Simulation summary

compound  space group  system  experiment  theory  remark  γ_surf [J m⁻²]
CGe₂Si₃(112̄0) surface  P3m1  3.6 Å thick  -  PET-OMat-S (machine-learned potential)  -  0.53
CoNiSi₄(100) surface  C2/m  12.4 Å thick  -  MACE-MPA-0 (machine-learned potential)  -  1.34
NiAs-type NiBi  P63/mmc  (10-10) surface, 7.1 Å film  -  DFT-LDA  doubtful: it includes the strain energy of another functional's geometry  1.11
Al₂NP(112̄0) surface  R3m  6.9 Å thick  -  GGA-PBEsol  -  0.58
AsKSn(101̄0) surface  P6₃mc  14.2 Å thick  -  revTPSS  doubtful: it includes the strain energy of another functional's geometry  0.58
PtCu2  I4/mmm  (100) surface, 6.9 Å film  -  EAM (force field)  -  2.36
L10 GaMn(110) surface  P4/mmm  5.8 Å thick  -  r2SCAN meta-GGA  doubtful: it includes the strain energy of another functional's geometry  1.20
ordered Hf₀.₅Zr₀.₅O₂(001) surface  P2₁/c  10.7 Å thick  -  revTPSS  doubtful: it includes the strain energy of another functional's geometry  1.40
NaLiCl2  R-3m  (11-20) surface, 5.6 Å film  -  PET-OMAD-S (machine-learned potential)  -  0.35
ordered PbS₀.₈Te₀.₂(010) surface  C2/m  4.3 Å thick  -  r2SCAN meta-GGA  doubtful: it includes the strain energy of another functional's geometry  0.21
Hf₃O₈(010) surface  Cmmm  11.2 Å thick  -  GGA-PBEsol  doubtful: it includes the strain energy of another functional's geometry  0.88
W2GeSi3  Amm2  (010) surface, 9.1 Å film  -  GGA-PBEsol  -  2.35
corundum-type O₃Rh₂(0001) surface  -  6.9 Å thick  -  optB88-vdW  doubtful: it includes the strain energy of another functional's geometry  1.65
t-Te(101̄1) surface  -  14.8 Å thick  -  r2SCAN meta-GGA  doubtful: it includes the strain energy of another functional's geometry  0.44
Li₄O₄W(101) surface  I4/m  5.8 Å thick  -  GGA-PBEsol  -  0.54
Ir(001) surface  -  7.7 Å thick  -  MACE-MPA-0 (machine-learned potential)  -  2.83
Zr2CSn MAX phase  P63/mmc  (11-20) surface, 8.4 Å film  -  GGA-PBE  -  1.86
Heusler MnRh₂Sn(110) surface  -  6.6 Å thick  -  PET-OMat-S (machine-learned potential)  -  1.36
Fe(001) surface  Fm3̄m  5.1 Å thick  Fe (δ, Im-3m): mean surface energy 2.08 J/m² (solid at melting point)  GGA-PBE  doubtful  3.48
TlBiS2  R-3m  (11-20) surface, 8.2 Å film  -  GGA-PBEsol  -  0.34
rock-salt SnTe  Fm-3m  (001) surface, 18.9 Å film  -  PET-MAD-S 1.6 (machine-learned potential)  -  0.17
CZn₂(001) surface  P4₂/mnm  8.2 Å thick  -  PET-MAD-S 1.6 (machine-learned potential)  -  1.58
AlCu₂InO₄(010) surface  C2/m  7.7 Å thick  -  GGA-PBE  -  0.80
PTa(112̄0) surface  P6̄m2  6.6 Å thick  -  GGA-PBEsol  -  2.80
C₂HfNb(110) surface  P4/mmm  6.9 Å thick  -  DFT-LDA  doubtful: it includes the strain energy of another functional's geometry  1.91
ordered Ga₀.₅Al₀.₅Sb(112̄0) surface  R3m  4.4 Å thick  -  PET-OMat-S+D3(BJ) (machine-learned potential)  -  0.62
Al₂S₃(101̄1) surface  R3̄c  7.5 Å thick  -  PET-OMat-S (machine-learned potential)  -  0.09
θ-Al2Cu  I4/mcm  (100) surface, 12.0 Å film  -  DFT-LDA  doubtful: it includes the strain energy of another functional's geometry  1.60
NiAs-type MoN  P63/mmc  (10-10) surface, 7.5 Å film  -  GGA-PBE  doubtful: it includes the strain energy of another functional's geometry  1.48
AuCuSn₂(010) surface  Imm2  10.7 Å thick  -  PW91  doubtful: it includes the strain energy of another functional's geometry  1.06
wilkmanite (Ni₃Se₄)  C2/m  (001) facet, 15.8 Å thick  -  SevenNet-l3i5 (machine-learned potential)  -  0.66
Mg3SeTe2  P63mc  (10-10) surface, 11.7 Å film  -  MACE-MPA-0 (machine-learned potential)  -  0.28